Formula & System & Functional & Remark & Result \\
\hline
interstitial O near the interface of HfO2/SiO2 on Si0.5Ge0.5(001) strained to Si & 6.7 Å into the Si0.5Ge0.5 from interface 1, the upper (001) face of Si0.5Ge0.5 against SiO2, bonded to 2 Si at charge 0, Fermi level at the VBM of Si0.5Ge0.5, against O2 molecules & HSE06 hybrid DFT & one site in one model; not converged with the cell's size; not checked against measurements & formation energy of the defect with charge q = 0 -2.89 eV \\
OH adsorbed on CH2CHCHCH2-precovered Mo(110) with 1.8 CH2CHCHCH2 per nm² & surface cell area 1.12 nm² & rev-vdW-DF2 & this method missed its lab check on clean surfaces; the layer has a lower arrangement that the search missed & formation energy with H2O(g) and H2(g) as reference states -1.32 eV; change in adsorption energy relative to the clean surface (positive = weaker binding) 0.10 eV \\
adsorbed MoBr on the Si-terminated (110) surface of Mo3Si at a preadsorbed Si coverage of 17.7 atoms nm⁻² & surface cell area 1.35 nm² & optB88-vdW//rev-vdW-DF2 & the same calculation in rev-vdW-DF2 missed its lab check on clean surfaces; the surface itself rearranges; an adsorbed state may be short-lived; the search may have missed a lower arrangement of the layer & reaction energy of formation from solid molybdenum, gaseous HBr and gaseous H2 -1.32 eV; change in adsorption energy relative to the clean surface (positive = weaker binding) -0.34 eV \\
atomic H adsorbed on Si-terminated tetragonal WSi2(112) precovered with 12.9 O per nm² & 1.24 nm² cell & r2SCAN+rVV10//rev-vdW-DF2 & the same calculation in rev-vdW-DF2 missed its lab check on clean surfaces; the surface itself rearranges; may include a further rebuilding of the surface & energy of formation from H2(g) -0.60 eV; change in adsorption energy relative to the clean surface (positive = weaker binding) 0.08 eV \\
interstitial H near the interface of Al2O3 on cation-terminated In0.5Ga0.5As(001) & 4.4 Å into the amorphous Al2O3 from interface 1, the upper cation-terminated (001) face of In0.5Ga0.5As against Al2O3, bonded to 1 O at charge +1, bonded to 1 Al at charge -1, Fermi level at the VBM of In0.5Ga0.5As, against H2 molecules & r2SCAN meta-GGA & one site in one model; not converged with the cell's size; its depth differs with its charge; not checked against measurements & formation energy of the defect with charge q = +1 -1.12 eV \\
Zn on Hf's site near the interface of amorphous HfO2 on amorphous InGa3Zn2O8 & 0.1 Å into the amorphous InGa3Zn2O8 from interface 1, at a site bonded to 6 O, Fermi level at the VBM of amorphous InGa3Zn2O8, against hcp Zn and hcp Hf & r2SCAN meta-GGA & one site in one model; includes a wider rearrangement of the stack; not converged with the cell's size; not checked against measurements & formation energy of the defect with charge q = 0 8.95 eV; formation energy of the defect with charge q = -1 9.58 eV \\
nitrogen incorporated in place of oxygen in an amorphous Ga-Zn-O network (Ga-to-Zn ratio of 5 to 1) & O site originally coordinated by three Ga at 1.84, 1.88 and 1.90 Å, Fermi level at the CBM, relative to ½N2 and ½O2 & DD-PBE0 & a learned potential made the glass; not checked against measurements, and a related check on crystals missed; a single hole may be bound too weakly; one site in one model & formation energy at charge 0 4.48 eV \\
near-interface Zn_Hf in an a-HfO2/a-InGaZnO4 stack & a-HfO2, 0.5 Å from interface 2, 8-fold O-coordinated site, EF = VBM of a-InGaZnO4, μ referenced to hcp Zn and hcp Hf & r2SCAN meta-GGA & one site in one model; not converged with the cell's size; not checked against measurements & formation energy of the defect with charge q = 0 9.61 eV \\
interstitial O near the interface of HfO2/SiO2 on Si0.75Ge0.25(001) strained to Si & 0.9 Å into the amorphous SiO2 from interface 1, the upper (001) face of Si0.75Ge0.25 against SiO2, bonded to 2 Si at charge 0, bonded to 2 Si at charge -2, Fermi level at the VBM of Si0.75Ge0.25, against O2 molecules & HSE06 hybrid DFT & one site in one model; the defect moves or rebonds away from this site; not converged with the cell's size; its depth differs with its charge; not checked against measurements & formation energy of the defect with charge q = -2 -2.23 eV \\
single Si vacancy in the near-interface region of HfO2 on (001)-oriented Si & 0.3 Å into the Si from interface 2, the lower (001) face of Si against HfO2, at a site bonded to 2 O + 2 Si, Fermi level at the VBM of Si, against Si & HISS & one site in one model; the defect moves or rebonds away from this site; includes a wider rearrangement of the stack; not checked against measurements & formation energy of the defect with charge q = +1 2.22 eV \\
C on Si's site near the interface of SiO2 on 4H-SiC(11-20) & 2.0 Å into the amorphous SiO2 from interface 2, at a site bonded to 1 C + 3 O, Fermi level at the VBM of 4H-SiC, against graphite and Si & r2SCAN meta-GGA & one site in one model; includes a wider rearrangement of the stack; not converged with the cell's size; its depth differs with its charge; not checked against measurements & formation energy of the defect with charge q = -1 9.36 eV \\
Al(iPr-amd)(CH3) adsorbed on Al-terminated Ni2Al3(10-11) & iPr-amd: N,N'-diisopropylacetamidinate & rev-vdW-DF2 & this method missed its lab check & reaction energy to form it from solid aluminum and gaseous CH4, NH3 and H2 4.25 eV \\
CH3C(C)O adsorbed on Si-terminated MnP-type RhSi(011) (axes b < a < c) precovered with 15.2 Si per nm² & 1.58 nm² cell & r2SCAN+rVV10//rev-vdW-DF2 & the same calculation in rev-vdW-DF2 missed its lab check on clean surfaces; the surface itself rearranges & formation energy E_f with respect to gaseous CH4, H2O and H2 3.19 eV; change in adsorption energy relative to the clean surface (positive = weaker binding) -0.24 eV \\
SiH2CH3 adsorbed on Si-terminated NiSi2(111) precovered with 5.2 CH2CHCH2 per nm² & 1.15 nm² cell & rev-vdW-DF2 & this method missed its lab check on clean surfaces; the surface itself rearranges; the layer has a lower arrangement that the search missed; the search may have missed a lower arrangement of the layer & formation energy E_f with respect to gaseous CH4, SiH4 and H2 0.17 eV; change in adsorption energy relative to the clean surface (positive = weaker binding) 0.67 eV \\
HfHNF on the mixed hafnium/nitrogen-terminated HfN (100) surface & - & r2SCAN+rVV10//rev-vdW-DF2 & the same calculation in rev-vdW-DF2 missed its lab check & reaction energy to form it from solid hafnium and gaseous HF, NH3 and H2 -3.87 eV \\
CHCHCC on the mixed silicon/titanium-terminated Ti5Si3 (0001) surface & - & optB88-vdW//rev-vdW-DF2 & the same calculation in rev-vdW-DF2 missed its lab check; the program warned about an electronic state & formation energy with CH4(g) and H2(g) as reference states 3.73 eV \\
SiH3 adsorbed on Si-terminated C54-TiSi2(111) precovered with 15.4 F per nm² & 1.36 nm² cell & RPBE//rev-vdW-DF2 & the same calculation in rev-vdW-DF2 missed its lab check on clean surfaces; the surface itself rearranges; the layer rearranges into a lower form than its reference; the layer has a lower arrangement that the search missed; may include a further rebuilding of the surface & formation energy with SiH4(g) and H2(g) as reference states 1.21 eV; change in adsorption energy relative to the clean surface (positive = weaker binding) 1.19 eV \\
adsorbed CH2OH on θ-CuAl2(101) with mixed Al/Cu termination & - & r2SCAN+rVV10//rev-vdW-DF2 & the same calculation in rev-vdW-DF2 missed its lab check & formation energy E_f with respect to gaseous CH4, H2O and H2 1.01 eV \\
interstitial hydrogen near the interfaces of a ZrO2/SiO2 bilayer dielectric on Si(001) & 0.7 Å into the amorphous SiO2 from interface 2, the first interface of SiO2 with ZrO2, bonded to 1 O at charge +1, bonded to 1 Zr at charge -1, Fermi level at the VBM of Si, against H2 molecules & HISS & one site in one model; not checked against measurements & formation energy of the defect with charge q = +1 -0.68 eV \\
O interstitial in amorphous In-Ga-Zn-O (In:Ga:Zn = 2:1:1) & site where it relaxes to a peroxide ion in the 0 charge state, one O coordinated to In at 2.12 and 2.22 Å, the other to Zn at 2.01 Å and In at 2.16 Å, Fermi level at the CBM, relative to ½O2 & r2SCAN meta-GGA & a learned potential made the glass; not checked against measurements, and a related check on crystals missed; a single hole may be bound too weakly; one site in one model & formation energy at charge -1 0.46 eV \\
Al(C2H5)(hfac) adsorbed on Al/Cu-terminated η2-CuAl(001) (axes b < c < a) & hfac: hexafluoroacetylacetonate & rev-vdW-DF2 & this method missed its lab check & formation energy (reference states: Al(s), CH4(g), H2O(g), HF(g), H2(g)) 6.51 eV \\
interstitial H near the interface of HfO2 on Ga-terminated GaAs(001) & 2.5 Å into the GaAs from interface 2, the lower cation-terminated (001) face of GaAs against HfO2, bonded to 1 As at charge +1, bonded to 1 Ga at charge -1, Fermi level at the VBM of GaAs, against H2 molecules & r2SCAN meta-GGA & one site in one model; not checked against measurements & formation energy of the defect with charge q = +1 0.63 eV; formation energy of the defect with charge q = 0 1.52 eV \\
CH3CH(CH2)CH3 on the mixed aluminum/ruthenium-terminated RuAl (110) surface & - & optB88-vdW//rev-vdW-DF2 & the same calculation in rev-vdW-DF2 missed its lab check & formation energy with CH4(g) and H2(g) as reference states 1.89 eV \\
S substituting for O near the interface of amorphous HfO2 on single-layer MoS2 & 0.9 Å into the amorphous HfO2 from interface 2, at a site bonded to 3 Hf, Fermi level at the VBM of monolayer MoS2, against orthorhombic S8 and O2 molecules & HSE06+D3(BJ) & one site in one model; includes a wider rearrangement of the stack; not converged with the cell's size; not checked against measurements & formation energy of the defect with charge q = +4 -2.40 eV; formation energy of the defect with charge q = +3 -0.92 eV \\